Computed values

[rev-vdW-DF2 on r2SCAN+rVV10 geometries] one H2O molecule on free-standing monolayer h-BN with a ten-atom hole (two fused rings) whose 8 rim atoms each carry one H, the relaxed defect's two sides differ, and one is called the upper (remark: r2SCAN+rVV10 missed its lab check on the few such cases measured; the molecule can also react with the sheet): adsorption energy (in its physisorption well on the upper side, negative if bound) = -0.340 eV
[r2SCAN+rVV10] AlMe2Cl adsorbed on 4H-SiC(0001), with one H on each top Si atom, molecularly adsorbed at 1.02 per nm² (remark: not checked against measurements): binding energy relative to ½ (Me2AlCl)2 in the gas phase (negative = more stable than the free molecule) = 0.34 eV
[r2SCAN+rVV10] AlMe2Cl adsorbed on α-cristobalite SiO2(101) with 4.9 Si-H per nm², molecularly adsorbed at 0.61 per nm² (remark: not checked against measurements): binding energy relative to ½ (Me2AlCl)2 in the gas phase (negative = more stable than the free molecule) = 0.03 eV
[r2SCAN+rVV10] bare GaN(0001)-2×2 surface with Ga adatoms, reaction InCH3(g) → InCH3* (adsorption of a growth species), cell cross-section 1.05 nm² parallel to the surface (remark: not checked against measurements): energy of adsorption (negative when energetically favourable) = -2.59 eV
[r2SCAN+rVV10 on rescaled rev-vdW-DF2 geometries] N adsorbed on Si-terminated TaSi2(10-12), N at 1.0 at./nm², strongest binding site (remark: the same calculation in rev-vdW-DF2 missed its lab check on pure metals): ΔE_N = E(N*) + (3/2) E(H2, gas) − E(*) − E(NH3, gas) = -0.44 eV
[r2SCAN+rVV10 on rescaled rev-vdW-DF2 geometries] C adatom on W(110), C at 1.8 at./nm², strongest binding site (remark: the same calculation in rev-vdW-DF2 missed its lab check on pure metals): reaction energy ΔE for CH4(g) + * → C* + 2 H2(g) (negative if exothermic) = 0.93 eV
[ωB97M-V//r2SCAN+rVV10] clean GaAs(001)-c(4×4)β, reaction As4(g) → As4* (adsorption of a growth species), 1.28 nm² cell (remark: not checked against measurements): energy of adsorption (negative when energetically favourable) = -0.66 eV
[rev-vdW-DF2//r2SCAN+rVV10] H-terminated AlN(0001)-(2×2) with N adatoms, reaction AlCH3(g) → AlCH3* (adsorption of a growth species), cell cross-section 1.00 nm² parallel to the surface (remark: not checked against measurements; a bond of the slab itself opens): energy of adsorption (negative when energetically favourable) = -2.23 eV
[rev-vdW-DF2//r2SCAN+rVV10] AlCl3 on clean tetragonal SrTiO3(001) with an outermost SrO layer, molecularly adsorbed at 0.83 per nm² (remark: not checked against measurements; the real surface's reconstruction is left out): adsorption energy referenced to half a gas-phase Al2Cl6 molecule = -3.47 eV
[r2SCAN+rVV10] AlCl3 on an initially clean (110) surface of NiAl, molecularly adsorbed at 1.08 per nm² (remark: this method missed its lab check): adsorption energy referenced to half a gas-phase Al2Cl6 molecule = -1.10 eV
[ωB97M-V//r2SCAN+rVV10] AlCl3 adsorbed on diamond(100)-(2×1), with one H on each dimer atom, coverage 0.99 per nm², intact (remark: not checked against measurements): adsorption energy referenced to half a gas-phase Al2Cl6 molecule = 0.16 eV
[RPBE-D3//r2SCAN+rVV10] AlCl3 adsorbed at the bare (010) face of α-MoO3, molecularly adsorbed at 0.77 per nm² (remark: not checked against measurements): adsorption energy referenced to half a gas-phase Al2Cl6 molecule = -0.26 eV
[optB86b-vdW on rev-vdW-DF2 geometries] He/1H-TaS2 (one He atom, pristine free-standing monolayer) (remark: r2SCAN+rVV10 missed its lab check on the few such cases measured): ΔE_ads in the physisorption well (negative when bound) = -0.033 eV, energy at the minimum within the aperture relative to the separated gas and sheet = 2.41 eV
[rev-vdW-DF2//r2SCAN+rVV10] AlMe2Cl adsorbed on bare wurtzite ZnO(10-10), molecularly adsorbed at 0.75 per nm² (remark: not checked against measurements; at best metastable, as a reacted form is lower in r2SCAN+rVV10): binding energy relative to ½ (Me2AlCl)2 in the gas phase (negative = more stable than the free molecule) = -1.83 eV
[BEEF-vdW on rescaled rev-vdW-DF2 geometries] H adsorbed on Al/Rh-terminated RhAl(110), H at 1.3 at./nm², strongest binding site (remark: the same calculation in rev-vdW-DF2 missed its lab check on pure metals): reaction energy for 1/2 H2(g) → H(ads) (negative means exothermic) = -0.25 eV
[HSE06-D3//r2SCAN+rVV10] AlCl3 adsorbed on hydroxylated bixbyite Y2O3(111), with 3.1 bridging OH per nm², coverage 0.52 per nm², intact (remark: not checked against measurements): adsorption energy referenced to half a gas-phase Al2Cl6 molecule = -3.64 eV
[ωB97M-V//r2SCAN+rVV10] AlMe3 adsorbed on hydroxylated monoclinic HfO2(001), with 7.6 bridging OH per nm², coverage 0.95 per nm², intact (remark: not checked against measurements): Ead with ½ E(Al2Me6) as the gas-phase reference = -1.33 eV
[rev-vdW-DF2//r2SCAN+rVV10] AlMe3 adsorbed on fluorinated bixbyite In2O3(111), with 3.4 bridging F per nm², coverage 0.56 per nm², intact (remark: not checked against measurements; at best metastable, as a reacted form is lower in r2SCAN+rVV10): Ead with ½ E(Al2Me6) as the gas-phase reference = -1.18 eV
[r2SCAN+rVV10 on rescaled rev-vdW-DF2 geometries] Si adatom on Rh(100), Si at 1.7 at./nm², strongest binding site (remark: the same calculation in rev-vdW-DF2 missed its lab check on pure metals): adsorption energy (Si taken from solid Si, negative if exothermic) = -2.17 eV
[RPBE-D3//r2SCAN+rVV10] AlMe2Cl adsorbed on β-Si3N4(0001) with 6.0 Si-H and 6.0 NH per nm², molecularly adsorbed at 0.67 per nm² (remark: not checked against measurements): binding energy relative to ½ (Me2AlCl)2 in the gas phase (negative = more stable than the free molecule) = -0.48 eV
[HSE06-D3//r2SCAN+rVV10] AlMe3 adsorbed on bare α-Al2O3(0001), coverage 0.73 per nm², intact (remark: not checked against measurements; at best metastable, as a reacted form is lower in r2SCAN+rVV10): Ead with ½ E(Al2Me6) as the gas-phase reference = -3.52 eV
[rev-vdW-DF2//r2SCAN+rVV10] AlMe2Cl adsorbed on amorphous Ta2O5 with 4.7 OH per nm², coverage 0.79 per nm², intact (remark: not checked against measurements; one small patch, and a learned potential made the glass; the surface is metastable, as it has a lower form): binding energy relative to ½ (Me2AlCl)2 in the gas phase (negative = more stable than the free molecule) = -1.22 eV
[rev-vdW-DF2 on r2SCAN+rVV10 geometries] one He atom on free-standing pristine monolayer 1T-HfS2 (remark: r2SCAN+rVV10 missed its lab check on the few such cases measured): ΔE_ads in the physisorption well (negative when bound) = -0.019 eV
[ωB97M-V//r2SCAN+rVV10] AlMe2Cl adsorbed on bare zinc-blende ZnS(110), molecularly adsorbed at 0.82 per nm² (remark: the same calculation in r2SCAN+rVV10 missed its lab check): binding energy relative to ½ (Me2AlCl)2 in the gas phase (negative = more stable than the free molecule) = -0.92 eV